Calculated properties

Cu2 Ni1 Rh3 (space group P4mm, #99) was studied in PET-OMat-S (machine-learned potential), where its G_Hill equals 87.21 GPa, its isotropic Young's modulus in the Voigt–Reuss–Hill (VRH) scheme equals 227.3 GPa, its C11 equals 318.0 GPa, its C12 equals 119.0 GPa, its C13 equals 159.4 GPa and its C33 equals 229.1 GPa.
Within PBEsol+SOC, MnAl (manganese aluminum) (space group Pm3̄m, #221) is found to have a theoretical band-gap energy of 0.0 eV.
Al2 La1 Y1 (space group P4/mmm, #123) was studied in DFT-PBEsol, where its atomic volume equals 25 Å³/atom.
Within r²SCAN+rVV10, C1 Cu1 N1 O1 (space group Cm, #8) is found to have a density of 3.510 g/cm^3, a ⟨dNN⟩ of 1.370 Å, a lattice constant b of 11.27 Å, a c lattice constant of 5.583 Å, a β (conventional cell) of 92.35 deg and an avg. 1NN shell distance (Cu site) of 1.940 Å.
Within r²SCAN-L, Cu1 Ge6 Y2 (space group Amm2, #38) (uniaxial strain ∥ [010]: +2%) is found to have a density of states within about 0.2 eV of the Fermi energy of 0.248 states/eV per atom.
Within rev-vdW-DF2, SnV2Te3Se3 (space group P3m1) is found to have a total magnetic moment per atom of 0.2 μB/atom.
Fe2Ni3Pd4 (space group C2/m) was studied in EAM (force field), where its incompressibility equals 162 GPa.
Sc2In3AlN6 (space group P3m1) (+2.4% biaxial strain in the (0001) plane) was studied in DD-r²SCANH, where its theoretical minimum direct band gap equals 2.516 eV.
Within GW (G0W0 from PBEsol), hexagonal Ge2Bi2Te5 (space group P-3m1) is found to have a theoretical minimum direct band gap of 0.882 eV.
Al2TaC2 (space group C2/m) (C2/m order) was studied in DFT (r2SCAN), where its atomic volume equals 12 Å³/atom.
Within DFT (LDA), a freestanding sheet of CdBr₂ (cadmium(II) bromide) (-1% in-plane uniaxial strain perpendicular to the shortest lattice vector) is found to have an ionization potential of 7.4 eV.
Within r²SCANh, Ca1 O1 Se2 Si1 (space group P2₁2₁2₁, #19) is found to have a theoretical band-gap energy of 4.4 eV.
Cr2 O8 Pb1 Sr1 (space group I4̄m2, #119) was studied in CAM-B3LYP+SOC, where its lowest q = 0 optical phonon frequency ν_opt (minus sign if imaginary) equals 57.24 cm^-1.
Within DFT (r2SCAN), Li2 P1 S2 Sb1 Se2 (space group Pm, #6) is found to have a theoretical band-gap energy of 0.0 eV.
Within DFT (r2SCAN), Co1 Si2 Zr2 (space group C2/m, #12) (uniaxial strain ∥ [001]: -1.5%) is found to have a density of states within about 0.2 eV of the Fermi energy of 0.666 states/eV per atom, a total energy per atom referenced to zero strain of 2.940 meV atom⁻¹ and a tension-positive uniaxial stress of -3.932 GPa.
Within DFT-PBEsol, Co4 Nb1 Ru1 (space group F4̄3m, #216) is found to have an atomic volume of 12 Å³/atom.
Ge2 Rh1 (space group Fm3̄m, #225) was studied in DFT (r2SCAN) (remark: doubtful), where its aggregate shear-wave velocity VS equals 1.514 km/s and its elastic Debye temperature θD equals 199.5 K.
Within hybrid DFT (HSE06), PbZrO₃ (lead zirconium oxide) (space group R3̄c, #167) (strained +4.5% in shear between [11̄00] and [0001]) is found to have a theoretical minimum direct band gap of 3.507 eV, a median optical transition energy E_med of 7.732 eV, a total energy per atom referenced to zero strain of 4.093 meV atom⁻¹ and a shear stress σs of 2.744 GPa.
Al2 F8 Pd1 (space group C2/m, #12) was studied in r²SCAN+rVV10, where its atomic volume equals 13 Å³/atom.
Al2 In1 N2 Sb1 (space group P3m1, #156) was studied in r²SCAN+rVV10, where its lattice parameter a equals 3.232 Å, its c lattice constant equals 11.80 Å, its density equals 4.953 g/cm^3 and its ⟨dNN⟩ equals 2.074 Å.
Ge1 Pb3 S2 Se2 (space group Cmmm, #65) was studied in HSE12, where its theoretical band-gap energy equals 0.6 eV.
Within TM, F6 Ga1 Tl1 (space group R3̄, #148) (remark: doubtful) is found to have a hole effective mass (harmonic mean over directions) of 2.786 m_e.
Within DFT (LDA), Ne (neon) (space group Fm3̄m, #225) (at 4 GPa) is found to have an atomic volume of 12 Å³/atom.
Within DFT-PBEsol, Fe2 O9 Sr3 Ti1 (space group P4/mmm, #123) (uniaxial strain ∥ [110]: -1.6%) is found to have an atomic volume of 11 Å³/atom.